Calculated properties

At the MS0 level, HfRu$_{2}$In [P4/mmm] shows a density of states within about 0.4 eV of the Fermi level of 0.612 states/eV per atom. At the r2SCAN+rVV10 level, a neutral hafnium antisite on the titanium site in Cr$_{2}$TiHf$_{2}$N$_{5}$ [R$\bar{3}$m] (40-atom supercell) shows a density of states within about 0.4 eV of the Fermi level of 0.273 states/eV per atom, a spin polarisation near the Fermi level of -4.15 %, a net spin moment of the cell of 21.82 μB and a largest spin moment on one atom of 2.471 μB.